DFT results

formula & space group & functional & result \\
\hline
Y6UO12 & R-3 & DFT-r2SCAN & B_0 147 GPa \\
hexagonal TbCo₆Ge₆ & P6/mmm & DFT-r2SCAN & crystal density 9.07 g/cc \\
orthorhombic K₂NaLiS₂ & Ibam & DFT-r2SCAN & calculated band-gap energy 3.40 eV \\
orthorhombic Te₂SeO₇ & Pmn2₁ & r2SCAN+rVV10 & single-crystal elastic constant C44 31.7 GPa; single-crystal elastic constant C55 22.7 GPa; single-crystal elastic constant C66 24.4 GPa \\
hexagonal HoV₆Sn₆ & P6/mmm & DFT-r2SCAN & ρλ along the worst axis 54.9 ×10⁻¹⁶ Ω m² \\
Er2ZrS5 & Pnma & DFT-r2SCAN & formation energy -2.17 eV/atom \\
triclinic C₂₄H₄₀N₂Si₂ & P1̄ & r2SCAN+rVV10 shifted to the HSE06 gap & long-wavelength refractive index 1.68; ε_∞ 2.82; n at 589 nm 1.72; long-wavelength refractive-index anisotropy 0.220; 589 nm birefringence 0.260; Abbe number 25 \\
orthorhombic Rb₂CoO₃ & Cmce & DFT-HSE06 & size of the largest magnetic moment inside any cobalt atomic sphere 2.97 μB; size of the largest magnetic moment inside any oxygen atomic sphere 0.49 μB \\
tetragonal CoGeON & P4/mmm & r2SCAN with spin–orbit coupling & Co orbital moment for magnetization along the c axis 0.045 μB; orbital magnetic moment of cobalt with spins along [110] 0.090 μB \\
orthorhombic La₄C₂Cl₅ & Immm & r2SCAN+rVV10 & g(E_F) 0.19 per eV per atom \\
monoclinic Li₃Al₂RhO₆ & C2/m & r2SCAN shifted to the HSE06 gap & E_onset (direct absorption, α = 1/μm) 4.65 eV; calculated excess of the optical onset over the energy gap 0.21 eV; E_onset (direct absorption, α = 10/μm) 4.85 eV; α_dir(589 nm) 0.00 per μm; ideal PCE at 0.5 μm absorber thickness (direct transitions only) 0.0 % \\
monoclinic Sc₂Ni₂Zn₃ & C2/m & DFT-r2SCAN & plasma energy 4.36 eV; root-mean-square Fermi velocity 4.53 ×10⁵ m/s; electrical resistivity times electron MFP 12.5 ×10⁻¹⁶ Ω m²; minimum plasma frequency 2.85 eV; plasma frequency along the direction where it is highest 5.36 eV; product of bulk resistivity and mean free path (ρ_0λ) along the optimal axis 8.65 ×10⁻¹⁶ Ω m² \\